Task: estimate the r2SCAN+SOC result for a Cd atom occupying an In lattice site (site 3 of 3) in AgIn$_5$ [No. 123] (1 of 20 replaced) (remark: doubtful: it includes the strain energy of another functional's geometry).
Answer: substitution energy 0.01 eV

Task: estimate the PBEsol+DMFT result for SrFe$_2$PAs [No. 107].
Answer: largest lasting moment of a d shell in the paramagnet 0.291 μB and largest instantaneous moment of a d shell 1.742 μB

Task: estimate the GGA-PBEsol result for a film, in (100) orientation, of SrPd$_2$Sb$_2$ (≈14 Å thick, Pd → Ni substitution at the outermost Pd sites).
Answer: work function 3.97 eV

Task: estimate the r²SCAN result for NaCu$_4$S$_4$ (11$\bar{2}$0) [No. 164] (5.6 Å slab).
Answer: work function 4.80 eV